At the PBEsol ΔSCF on r²SCAN+rVV10 geometries level, a surface Ti atom (bonded to 5 N, and to S of the adsorbate; 0.1 Å below the adsorbate-free surface's top heavy atom) beside intact adsorbed H2S on clean TiN(100) (areal coverage of 0.86 per square nanometer) (remark: its lab check passed, but had no case like this) shows a Ti 2p3/2 BE shift from the substrate signal of 0.04 eV. According to PBEsol ΔSCF on r²SCAN+rVV10 geometries, a surface Ti atom (bonded to 8 Si, and to Cl and Al of the adsorbate; 0.1 Å above the adsorbate-free surface's top heavy atom) beside reacted AlCl3 (inserted into a surface bond) on TiSi₂(001) (Strukturbericht C54, clean surface) (areal coverage of 0.64 per square nanometer) (remark: its lab check passed, but had no case like this; the thin slab distorts; the surface is metastable, as it has a lower form; other products may be lower) has a Ti 2p3/2 BE shift from the substrate signal of 0.73 eV.